{"compound": "Sr3LaVO6", "space_group": "C2/c", "method": "PBE+U", "total magnetic moment per atom [Bohr magnetons per atom]": 0.18}
{"compound": "Ba3CoGaO6", "space_group": "R-3c", "method": "PBE+U", "total magnetic moment per atom [Bohr magnetons per atom]": 0.00}
{"compound": "CrMnSbO₆", "space_group": "No. 102", "method": "PBE+U", "total magnetic moment per atom [Bohr magnetons per atom]": 0.00}
{"compound": "scandium bismuth titanium oxide ScBiTi₂O₆", "space_group": "No. 123", "method": "DFT (r2SCAN)", "total magnetic moment per atom [Bohr magnetons per atom]": 0.00}
{"compound": "Fe-Pt-Ni compound FePt₂Ni₃", "space_group": "No. 123", "system": "(001)-plane biaxial strain: +1%", "method": "DFT-PBEsol", "total magnetic moment per atom [Bohr magnetons per atom]": 0.88}
{"compound": "Li₂FeO₂F", "space_group": "No. 164", "method": "DFT (r2SCAN)", "total magnetic moment per atom [Bohr magnetons per atom]": 0.83}
{"compound": "Ba2Mn2Sb2O", "space_group": "P63/mmc", "method": "HSEsol", "remark": "not the ground state", "total magnetic moment per atom [Bohr magnetons per atom]": 1.43}
{"compound": "lithium chromium oxide LiCrO₂", "space_group": "No. 12", "method": "DFT-PBE", "total magnetic moment per atom [Bohr magnetons per atom]": 0.00}
{"compound": "Fe-Co compound FeCo", "space_group": "No. 187", "system": "cell parameters taken from FePd", "method": "DFT-PBE", "total magnetic moment per atom [Bohr magnetons per atom]": 2.26, "observed": "unstrained FeCo (ordered CsCl type, Pm-3m): saturation moment per atom 2.5 μB (298 K, atomically ordered, approximate value)"}
{"compound": "BaCrSi₂O₇", "space_group": "No. 63", "method": "DFT (r2SCAN)", "total magnetic moment per atom [Bohr magnetons per atom]": 0.18}
{"compound": "Mn₂ReCSn", "space_group": "No. 123", "method": "SCAN", "total magnetic moment per atom [Bohr magnetons per atom]": 1.01}
{"compound": "In6MnSi2O9", "space_group": "Fm-3m", "method": "PBE+U", "total magnetic moment per atom [Bohr magnetons per atom]": 0.17}
{"compound": "MnZnSb₂O₇", "space_group": "No. 5", "method": "DFT (LDA)", "total magnetic moment per atom [Bohr magnetons per atom]": 0.45}
{"compound": "VNbS₂Se₂", "space_group": "No. 187", "system": "at 1.5 GPa", "method": "PBE+D3(BJ)", "total magnetic moment per atom [Bohr magnetons per atom]": 0.16}
{"compound": "monoclinic Li₂MnO₃", "system": "(001)-plane biaxial strain: +3%", "method": "vdW-DF", "total magnetic moment per atom [Bohr magnetons per atom]": 0.00}
{"compound": "cubic FeF₃", "space_group": "No. 221", "system": "(001)-plane biaxial strain: +0.8%", "method": "DFT (r2SCAN)", "total magnetic moment per atom [Bohr magnetons per atom]": 1.25}
{"compound": "barium vanadium niobium oxide Ba₂VNbO₆", "space_group": "No. 123", "system": "+1.5% uniaxial deformation along [001]", "method": "MS2", "total magnetic moment per atom [Bohr magnetons per atom]": 0.18}
{"compound": "ruthenium tungsten oxide RuWO₅", "space_group": "No. 107", "method": "DFT-PBEsol", "total magnetic moment per atom [Bohr magnetons per atom]": 0.12}
{"compound": "MnFeO3", "space_group": "R3c", "system": "at 12 GPa", "method": "DFT-PBEsol", "total magnetic moment per atom [Bohr magnetons per atom]": 0.60}
{"compound": "antiperovskite ZnCNi₃", "system": "cell parameters taken from MgCNi₃", "method": "DFT-PBE", "total magnetic moment per atom [Bohr magnetons per atom]": 0.00}
{"compound": "tantalum molybdenum oxide Ta₃MoO₈", "space_group": "No. 71", "system": "at 20 GPa", "method": "DFT-PBE", "total magnetic moment per atom [Bohr magnetons per atom]": 0.12}
{"compound": "gadolinium iron platinum antimonide Gd₃Fe₂Pt₅Sb₄", "space_group": "No. 12", "method": "PBE+U", "total magnetic moment per atom [Bohr magnetons per atom]": 1.92}
{"compound": "double perovskite BaLaMn₂O₆", "method": "PBE+U", "total magnetic moment per atom [Bohr magnetons per atom]": 0.70, "observed": "saturation moment per atom 0.6 μB (A-site ordered perovskite, tetragonal, in 5 T field, magnetization)"}
{"compound": "MgVPCl", "space_group": "No. 123", "method": "DFT-PBE", "total magnetic moment per atom [Bohr magnetons per atom]": 0.00}
{"compound": "MnCdNF", "space_group": "No. 187", "system": "at 5 GPa", "method": "DFT (LDA)", "total magnetic moment per atom [Bohr magnetons per atom]": 1.24}
{"compound": "silver iron oxide Ag₄FeO₃", "space_group": "No. 9", "method": "PBE+U", "total magnetic moment per atom [Bohr magnetons per atom]": 0.00}
{"compound": "Ru-Fe-V compound Ru₂FeV", "space_group": "No. 225", "method": "DFT-PBEsol", "total magnetic moment per atom [Bohr magnetons per atom]": 1.04}
{"compound": "Fe-Co-Pt compound Fe₃Co₄Pt", "space_group": "No. 65", "method": "DFT-PBEsol", "total magnetic moment per atom [Bohr magnetons per atom]": 1.89}
{"compound": "vanadium nickel zinc oxide VNi₄ZnO₈", "space_group": "No. 216", "method": "PBE+U", "total magnetic moment per atom [Bohr magnetons per atom]": 0.50}
{"compound": "Cs2NaCoF6", "space_group": "Fm-3m", "method": "hybrid DFT (HSE06)", "total magnetic moment per atom [Bohr magnetons per atom]": 0.40}
{"compound": "cobalt nickel silicide CoNiSi", "space_group": "No. 216", "method": "DFT (r2SCAN)", "total magnetic moment per atom [Bohr magnetons per atom]": 0.66}
{"compound": "cubic LaFeO₃", "space_group": "No. 221", "system": "at 2 GPa", "method": "DFT-PBE", "total magnetic moment per atom [Bohr magnetons per atom]": 0.58, "observed": "LaFeO3 (orthorhombic perovskite, Pnma) at ambient pressure: saturation moment per atom 0.0088 μB (single crystal, in a saturating field, weak ferromagnetic moment of canted antiferromagnet, bulk)"}